DFT results

Calculations on TmZn2 in Imma, orthorhombic with r2SCAN yield a F_vib including zero-point energy at 50 K of 22 meV atom⁻¹, a F_vib including zero-point energy at 100 K of 17 meV atom⁻¹, a F_vib including zero-point energy at 200 K of -8 meV atom⁻¹, a F_vib including zero-point energy at 298 K of -44 meV atom⁻¹, a F_vib including zero-point energy at 600 K of -199 meV atom⁻¹ and a F_vib including zero-point energy at 1000 K of -464 meV atom⁻¹.
Calculations on CaLaCoNbO6 in Pc, monoclinic with r2SCAN+U yield a F_vib including zero-point energy at 50 K of 59 meV atom⁻¹, a F_vib including zero-point energy at 100 K of 57 meV atom⁻¹, a F_vib including zero-point energy at 200 K of 47 meV atom⁻¹, a F_vib including zero-point energy at 298 K of 29 meV atom⁻¹, a F_vib including zero-point energy at 600 K of -64 meV atom⁻¹ and a F_vib including zero-point energy at 1000 K of -245 meV atom⁻¹.
With r2SCAN, we obtain for Sr3W2O9 in C2/c, monoclinic a F_vib including zero-point energy at 50 K of 62 meV atom⁻¹, a F_vib including zero-point energy at 100 K of 59 meV atom⁻¹, a F_vib including zero-point energy at 200 K of 47 meV atom⁻¹, a F_vib including zero-point energy at 298 K of 27 meV atom⁻¹, a F_vib including zero-point energy at 600 K of -71 meV atom⁻¹ and a F_vib including zero-point energy at 1000 K of -257 meV atom⁻¹.
Calculations on InSe3 in P1, triclinic with r2SCAN+rVV10 yield a F_vib including zero-point energy at 50 K of 23 meV atom⁻¹, a F_vib including zero-point energy at 100 K of 16 meV atom⁻¹, a F_vib including zero-point energy at 200 K of -10 meV atom⁻¹, a F_vib including zero-point energy at 298 K of -48 meV atom⁻¹, a F_vib including zero-point energy at 600 K of -208 meV atom⁻¹ and a F_vib including zero-point energy at 1000 K of -479 meV atom⁻¹.
With r2SCAN, we obtain for Hf3Cu4Si2 in P-62m a F_vib including zero-point energy at 50 K of 36 meV atom⁻¹, a F_vib including zero-point energy at 100 K of 32 meV atom⁻¹, a F_vib including zero-point energy at 200 K of 16 meV atom⁻¹, a F_vib including zero-point energy at 298 K of -12 meV atom⁻¹, a F_vib including zero-point energy at 600 K of -137 meV atom⁻¹ and a F_vib including zero-point energy at 1000 K of -362 meV atom⁻¹.
With r2SCAN, we obtain for Zr(SeO3)2 in P21/c a F_vib including zero-point energy at 50 K of 67 meV atom⁻¹, a F_vib including zero-point energy at 100 K of 64 meV atom⁻¹, a F_vib including zero-point energy at 200 K of 51 meV atom⁻¹, a F_vib including zero-point energy at 298 K of 31 meV atom⁻¹, a F_vib including zero-point energy at 600 K of -66 meV atom⁻¹ and a F_vib including zero-point energy at 1000 K of -250 meV atom⁻¹.
With r2SCAN, we obtain for LaAsS in Pnma a F_vib including zero-point energy at 50 K of 29 meV atom⁻¹, a F_vib including zero-point energy at 100 K of 25 meV atom⁻¹, a F_vib including zero-point energy at 200 K of 6 meV atom⁻¹, a F_vib including zero-point energy at 298 K of -24 meV atom⁻¹, a F_vib including zero-point energy at 600 K of -161 meV atom⁻¹ and a F_vib including zero-point energy at 1000 K of -401 meV atom⁻¹.
Calculations on La3MnGaS7 in P63, hexagonal with r2SCAN yield a F_vib including zero-point energy at 50 K of 34 meV atom⁻¹, a F_vib including zero-point energy at 100 K of 30 meV atom⁻¹, a F_vib including zero-point energy at 200 K of 12 meV atom⁻¹, a F_vib including zero-point energy at 298 K of -16 meV atom⁻¹, a F_vib including zero-point energy at 600 K of -145 meV atom⁻¹ and a F_vib including zero-point energy at 1000 K of -376 meV atom⁻¹.